Computed values

Task: estimate the rev-vdW-DF2 result for the splitting of surface-bound O<sub>3</sub> into surface-bound O<sub>2</sub> and O on the ruthenium (0001) surface already carrying 1.3 ethylcyclopentadienyl ligands per square nanometer (lateral cell area: 1.59 nm²) (remark: this method missed its lab check on clean surfaces' barriers; no saddle, as the path falls straight to the products; a reactant or product has no intact minimum; further bonds break past the saddle).
Answer: energy of the proposed path's top relative to the gas-phase reactant -3.63 eV

Task: estimate the rev-vdW-DF2 result for HCl_ads → Cl_ads + H_ads on the (211) surface of rhodium (remark: this method missed its lab check; no saddle, as the path falls straight to the products; a reactant or product has no intact minimum).
Answer: energy of the proposed path's top relative to the gas-phase reactant -0.46 eV

Q: What does optB88-vdW//rev-vdW-DF2 give for the reaction AlI3* → AlI2* + I* on Al-terminated θ-CuAl2(001) precovered with 21.9 Cu per nm² (1.46 nm² cell) (remark: the same calculation in rev-vdW-DF2 missed its lab check on clean surfaces' barriers; the layer has a lower arrangement that the search missed; the surface itself rearranges; the layer rearranges into a lower form than its reference; the layer is metastable; no saddle was found on the path; a reactant or product has no intact minimum; further bonds break past the saddle)?
A: The energy of the proposed path's top relative to the gas-phase reactant is -2.24 eV.

Q: What does RPBE//rev-vdW-DF2 give for MoF<sub>6</sub>(a) → MoF<sub>5</sub>(a) + F(a) on the Mo(110) surface with a preadsorbed fluorine density of 7.1 atoms/nm² (lateral cell area: 1.12 nm²) (remark: the layer rearranges into a higher form than its reference, and a lower one may exist; no saddle, as the path falls straight to the products; further bonds break past the saddle)?
A: The energy of the proposed path's top relative to the gas-phase reactant is 0.14 eV.

Task: estimate the RPBE//rev-vdW-DF2 result for I transfer from adsorbed SiI<sub>4</sub> to the Si/Ti-terminated C54-TiSi<sub>2</sub>(131) surface (unit cell with a < b < c) to give SiI<sub>3</sub>* and I* (remark: it probably has a faster way to split; no saddle, as the path falls straight to the products; a reactant or product has no intact minimum).
Answer: energy of the proposed path's top relative to the gas-phase reactant -1.23 eV